Computed values

Crystal & Symmetry & Theory & Result \\
\hline
NaMnVO4 & Cmcm, orthorhombic & r2SCAN+U shifted to the HSE06 gap & refractive index at 589 nm (along a) 2.06; refractive index at 589 nm (along b) 2.15; refractive index at 589 nm (along c) 2.05 \\
MnRh4Ga3 & Pmmm & r2SCAN with spin–orbit coupling & spin magnetisation 0.50 T \\
NaTl(SeO4)2 & C2/m & DFT-r2SCAN & formation energy -0.93 eV/atom \\
La6Bi2AsSe3 & C2/m, monoclinic & r2SCAN+rVV10 & volume 31.0 Å³/atom \\
Ni4Ga3Al & P4/mmm & DFT-r2SCAN & wavelength (dip in reflectance) 640 nm; reflectance (dip in reflectance) 35 % \\
Cu6Al & R-3, rhombohedral & DFT-r2SCAN & states at the Fermi level 0.32 per eV per atom \\
CuNiCrO4 & Imma, orthorhombic & r2SCAN+U & site moments (Cu) -0.63 μB; site moments (Ni) 1.38 μB; site moments (Cr) 2.18 μB \\
Ba(PF6)Cl & R3m, rhombohedral & DFT-r2SCAN & mean Bader charge (Ba) 1.73 e; mean Bader charge (P) 4.00 e; mean Bader charge (Cl) -0.79 e; mean Bader charge (F) -0.82 e \\
Pa2OF8 & C2/m, monoclinic & DFT-r2SCAN & mean Bader charge (Pa) 3.27 e; mean Bader charge (O) -1.07 e; mean Bader charge (F) -0.68 e \\
Zr4FeCoP2 & Pm & DFT-r2SCAN & log moment slope with log volume 2.35; hydrostatic bulk modulus 150 GPa \\
CaIn3Sn & Cmcm & DFT-r2SCAN & colour CIELAB (L*) 88; colour CIELAB (a*) -1; colour CIELAB (b*) -1; colour CIELAB (C*) 2 \\
Gd4Al4O11 & P1, triclinic & DFT-r2SCAN & energy above hull 76 meV/atom; cohesive energy 6.65 eV/atom; density 7.35 g/cm³ \\